DFT results

Calculations on Sr3AsP (C2/c) with r2SCAN+rVV10 yield an average Bader charge of Sr of 1.39 e, an average Bader charge of As of -2.06 e and an average Bader charge of P of -2.10 e. With DFT (r2SCAN), we obtain for V$_2$Pd$_6$Cu (Fmmm, No. 69) an average Bader charge of V of 1.21 e, an average Bader charge of Pd of -0.42 e and an average Bader charge of Cu of 0.07 e. Calculations on Sc$_5$Hf$_2$Zr$_4$ (C2/m, No. 12) with DFT (r2SCAN) yield an average Bader charge of Sc of 0.87 e, an average Bader charge of Hf of -1.35 e and an average Bader charge of Zr of -0.40 e. With r2SCAN+U, we obtain for BaFeF4 (Cmc21) an average Bader charge of Ba of 1.74 e, an average Bader charge of Fe of 1.58 e and an average Bader charge of F of -0.83 e. With DFT (r2SCAN), we obtain for Rb$_2$Al$_2$O(BO$_3$)$_2$ (P2$_1$/c, No. 14) an average Bader charge of Rb of 0.88 e, an average Bader charge of Al of 2.58 e, an average Bader charge of B of 2.42 e and an average Bader charge of O of -1.68 e. With r2SCAN+rVV10, we obtain for Ag$_5$ICl$_8$ (I$\bar{4}$m2, No. 119) an average Bader charge of Ag of 0.60 e, an average Bader charge of I of 0.95 e and an average Bader charge of Cl of -0.49 e. Calculations on Au$_4$Al$_3$Sn (Pmm2, No. 25) with DFT (r2SCAN) yield an average Bader charge of Au of -1.50 e, an average Bader charge of Al of 1.73 e and an average Bader charge of Sn of 0.80 e. Calculations on LiTl$_3$Th$_2$Te$_6$ (C2/m, No. 12) with r2SCAN+rVV10 yield an average Bader charge of Li of 0.91 e, an average Bader charge of Tl of 0.49 e, an average Bader charge of Th of 2.03 e and an average Bader charge of Te of -1.07 e.